Calculated properties

Formula & Symmetry & Functional & Result \\
\hline
Zr9Ni2P4 & P4/mbm & r2SCAN meta-GGA & optical reflectivity R at 450 nm 43 %; optical reflectivity R at 550 nm 49 %; optical reflectivity R at 633 nm 52 %; optical reflectivity R at 650 nm 52 % \\
thorium iridium germanide ThIr$_2$Ge$_2$ & P4/nmm & r2SCAN meta-GGA & absorptive part ε$_2$ of the interband dielectric function averaged from 800 to 2500 nm 23 \\
AmBiO$_2$Cl$_2$ & P4mm & r2SCAN shifted to the HSE06 gap & theoretical offset of the absorption onset above the band gap 0.30 eV; E$_{onset}$ (direct absorption, α = 10/μm) 5.86 eV; direct absorption coefficient at 589 nm 0.00 per μm; ideal solar cell efficiency η (thickness L = 0.5 μm, direct absorption) 6.3 % \\
BaCuZn2F8 & P-1 & r2SCAN meta-GGA & atomic volume 15 Å^3/atom \\